Calculated properties

PBE predicts that a sheet of MoSeTe (+4.8% biaxial strain in its plane) has an energy relative to the unstrained structure of 50.49 meV per atom and an average in-plane stress (tensile positive) of 4.639 N/m.
PBEsol gives ZnMn3O7 (zinc manganese oxide) (R-3) (under biaxial strain of -2% in the (0001) plane) a maximum local spin moment of 2.374 Bohr magnetons, an energy relative to the unstrained structure of 9.981 meV per atom and a mean in-plane stress (negative in compression) of -7.145 GPa.
PBE predicts that Au4Pb2P3Sb (Cm) (uniaxial strain ∥ [100]: +1%) has an average DOS within approximately ±0.2 eV of the Fermi level of 0.335 states/eV per atom.
PBEsol gives GaAl2N3 (gallium aluminum nitride) (Immm) (uniaxial strain ∥ [100]: +0.8%) a longest center-to-vertex distance in the N coordination polyhedron of 2.099 angstrom and a mean transverse normal strain of -0.139 %.